Crystal, System, Theory, Remark, Principal value of A(⁶⁹Ga) closest to zero [MHz], ⁶⁹Ga A-tensor eigenvalue of intermediate magnitude [MHz], Principal value of A(⁶⁹Ga) with the greatest magnitude [MHz]
GaN, "Pt atom occupying a Ga lattice site, charge 0, spin 3/2, about C3v symmetry, nucleus: Ga with 4 N at 1.94 to 1.96 Å, 5.21 Å from the atom with the most spin", hybrid DFT (HSE06), the isotropic part lacks core polarization, 2.12, 2.12, 3.10
monoclinic Ga2O3, "vacancy on the Ga sublattice next to a Ge atom occupying a Ga lattice site, charge 0, spin 1, on the Ga site with 4 O at a mean 1.84 Å and the Ga site with 4 O at a mean 1.84 Å, about C2h symmetry, nucleus: Ga with 4 O at 1.83 to 1.86 Å, 4.28 Å from the atom with the most spin, mean of 2 alike", hybrid DFT (HSE06), the isotropic part lacks core polarization, -1.68, -2.09, -2.20